| formula | symmetry | case | functional | remark | net spin moment [μB per atom] | lab value |
|---|---|---|---|---|---|---|
| Fe7Co3 | P3m1 | - | LDA | - | 1.86 | Fe0.7Co0.3 (alloy, bcc, Im-3m): saturation moment per atom 2.45 μB |
| Ce₂Rh₃Al | R3̄m | constrained to the La₂Rh₃Al lattice | PBEsol+SOC | - | 0.11 | - |
| TaCo₂ | Fd3̄m | -4.5% [111] uniaxial strain, lateral dimensions fixed | r2SCAN | doubtful: the cells may be in different spin or electronic states, so their differences needn't come from the stated change | 0.32 | - |
| PdNi₂CoIn₂ | Cmmm | - | PBEsol | - | 0.45 | - |
| Fe4Al3Ge | P4/mmm | - | optB86b-vdW | doubtful: the run may have ended in a false, metastable or unconverged electronic or spin state | 0.00 | - |
| Fe₄IrIn₅ | P4/mmm | - | r2SCAN | - | 0.93 | - |
| Sn3Mn3Se2Te4 | P3m1 | - | vdW-DF | - | 1.17 | - |
| FeCo3 | P63/mmc | - | PBEsol | - | 1.78 | - |
| MgNi₅ | Cmmm | - | r2SCAN | - | 0.45 | - |
| Cs₂KMoBrCl₅ | I4mm | - | r2SCAN | - | 0.30 | - |
| PuRhGa | P6̄2m | - | r2SCAN | not the ground state | 1.72 | - |
| MnAgIn₂Te₄ | I4̄2m | - | HSE12s | - | 0.58 | - |
| Ba₂FeCuO₄ | C2/m | at a pressure of 4.5 GPa | HISS | - | 0.00 | - |
| rock-salt cobaltous oxide | - | (110)-plane biaxial strain: -0.8% | PBEsol | not the ground state; doubtful | 1.34 | - |
| La₂DyAg | I4/mmm | - | r2SCAN | - | 1.23 | - |
| MnPdPtNi | Pmmm | - | AM05 | - | 1.14 | - |
| GeTiSe₃ | R3̄ | at a pressure of 4.5 GPa | r2SCAN+D3(BJ) | - | 0.07 | - |
| Ti₄Ru₂Fe₄Ir₂Zn₃Ga | Fmm2 | at a pressure of 6 GPa | PBEsol | - | 0.25 | - |
| FeNi₃Ag | Cmcm | - | HSE06 | - | 1.12 | - |
| Co3PtN | P-4m2 | - | PBEsol+SOC | not the ground state | 0.00 | - |
| zinc-blende manganese monotelluride | - | (111)-plane biaxial strain: -0.75% | PBEsol | - | 2.42 | - |
| CoTl₂ | Fddd | - | BEEF-vdW | - | 0.42 | - |
| H4MnNBr3 | P63 | on the lattice of H4FeNBr3 | PBEsol | - | 0.56 | - |
| FePd₂Cu | I4/mmm | AFM ↑↑↓↓ | LDA | - | 0.00 | - |
| Pt₅Ni₄Co | P4/mmm | - | PBEsol | - | 0.59 | - |
| CoNi₂Ag₃Al₆ | Pm | - | HSE06 | - | 0.11 | - |
| TiFeNi₂ | I4/mmm | - | WC | - | 0.57 | - |
| MnPtCuAl | F4̄3m | AFM ↑↑↓↓ | PBEsol | - | 0.00 | - |
| SmSc₂O₄Cl | P4/mmm | - | HSE06 | - | 0.62 | - |
| MnBPb | P2₁/m | AFM ↑↑↓↓ | PBEsol | - | 0.00 | - |
| Co3Al2Si | P4/mmm | spins ferromagnetic | r2SCAN | - | 0.23 | - |
| Ca₂FeTaO₆ | P4/mmm | - | r2SCAN | doubtful: the k-mesh, or the interpolation on it, may be too coarse | 0.47 | - |